Computed values

In₂GaAl₃Sb₆ (space group Pmm2), neutral point defect V_Al (site 2 of 2), 48-atom cell, from the pure elements / PET-OMat-S (machine-learned potential) / E_f: 2.16 eV
Ir₂CoPt (space group P4mm), point defect Rh_Co, 1 in 8 / DFT-PBEsol / cell parameter a: 2.692 Å / unit-cell parameter c: 7.478 Å / mean distance between the dopant and its 12 nearest neighbours: 2.661 Å / relative change in mean atomic volume: 0.858 %
TlAsTe₂ (space group R3m), neutral point defect V_Te (site 2 of 2), 28-atom cell, from the pure elements / DFT-r2SCAN / E_f: 1.80 eV
BaPd2Al (space group R-3m), Zn substituting for Al, 1 in 8 / AM05 / D(E) averaged from about 0.4 eV below to about 0.4 eV above E_F: 0.452 states/eV per atom
Cs₂HfF₄Cl₂ (space group C2/m), point defect Te_Cl, 1 in 8 / DFT (LDA) / calculated largest gap near E_F: 3.351 eV / calculated E_LUMO − E_HOMO: 0.020 eV
TaIr₃ (space group R3̄m), (0001) facet, 17.8 Å film / DFT-HSE06 / D(E) averaged from about 0.2 eV below to about 0.2 eV above E_F: 0.407 states/eV per atom
ZrPd₂Sb (space group P6₃/mmc), point defect As_Sb, 1 in 8 / HISS / D(E) averaged from about 0.4 eV below to about 0.4 eV above E_F: 0.407 states/eV per atom
wurtzite-stannite Cu₂MnSiS₄, point defect Te_S (site 2 of 3), 1 in 16 / r2SCAN+rVV10 / calculated largest gap near E_F: 1.115 eV / calculated E_LUMO − E_HOMO: 1.115 eV